crystal; symmetry; system; functional; remark; result
YScIn6; P4/mmm; Pb substituting for In (next to 8 In and 4 Y), 1 in 24; r²SCAN+rVV10; -; density of states within about 0.4 eV of the Fermi level 0.398 states/eV per atom
Pt5Cu3; #1; point defect V_Pt^{×} (site 1 of 5), periodic cell with 24 atoms; DFT-PBEsol; -; density of states within about 0.4 eV of the Fermi level 0.937 states/eV per atom
CoPt2; #139; point defect Ni_Pt, 1-in-18 replacement; DFT-r2SCAN; -; "lattice constant a 2.707 Å; lattice constant c 11.35 Å; mean distance from the doped site to its 12 nearest neighbours 2.680 Å; change in volume per atom -1.189 %"
(11-20) CaLaPt4In2 surface; #187; 11.5 Å thick film; DFT-r2SCAN; -; surface energy 1.07 J/m2
Zr3Pd5; #123; -; DFT-PBEsol; -; "density of states within about 0.2 eV of the Fermi level 0.541 states/eV per atom; shear modulus (Hill average) 55.54 GPa; Young's modulus (Hill average) 150.0 GPa; elastic constant C11 213.9 GPa; elastic constant C12 161.2 GPa; elastic constant C13 117.4 GPa"
RhPd7; Fm-3m; -; AM05; -; density of states within about 0.4 eV of the Fermi level 1.750 states/eV per atom
Pd2Sn; #189; point defect V_Pd^{×} (12-fold site), supercell of 27 atoms, under tin-rich conditions; DFT-r2SCAN; -; formation energy 0.18 eV
6R-TaSe2; -; -; HISS; -; density of states within about 0.4 eV of the Fermi level 0.445 states/eV per atom
TiS2; #141; point defect Mo_Ti, 1-in-8 replacement; DFT-r2SCAN; doubtful; substitution energy 2.84 eV
Hf6C5; #166; point defect V_C^{×} (5-fold site), supercell of 33 atoms, under carbon-rich conditions; DFT-HSE06; doubtful: it includes the strain energy of another functional's geometry; formation energy 0.30 eV
TaMo3Se8; Imm2; Bi substituting for Mo (site 2 of 2), 1 in 6; HSE06+D3(BJ); doubtful: it includes the strain energy of another functional's geometry; substitution energy 5.31 eV
Ca2RhIr3Sn4; #21; point defect As_Sn (site 2 of 3), 1-in-12 replacement; DFT (LDA); doubtful: it includes the strain energy of another functional's geometry; substitution energy -0.06 eV
SrSnO3; #74; point defect W_Sn, 1-in-6 replacement; r²SCAN+D3(BJ)-ATM; doubtful: differences from other cells or methods may come from unequal k-meshes, smearings or other settings; largest spin moment on one atom 1.031 μB
ZrTiN; C2/m; (001) surface, 9.9 Å film; DFT-HSE06; -; density of states within about 0.2 eV of the Fermi level 0.556 states/eV per atom
ordered Hg0.5Mg0.5Te; #160; -; DFT-r2SCAN; -; volume 34.6 Å³/atom
Sr2HgP2; #36; point defect V_Sr^{×} (5-fold site), 30-atom host supercell, chemical potentials taken from the elemental phases; DFT-HSE06; doubtful: it includes the strain energy of another functional's geometry; formation energy 5.10 eV